Computed values

Zr3TiS8 (P-43m) by HSE12 -> calculated smallest direct gap 1.825 eV
C22H18O2 (#2), pressurized to 2 GPa by DD-PBE0 -> calculated smallest direct gap 4.164 eV
La2GeCl2 (#166), +2.4% biaxial strain parallel to (0001) by HSE06+D3 -> calculated smallest direct gap 1.135 eV, energy relative to the unstrained cell 9.859 meV/atom, mean in-plane stress, positive in tension 2.109 GPa
BaCuAlF6 (P312), at 1.5 GPa by evGW0@r²SCAN -> calculated smallest direct gap 5.102 eV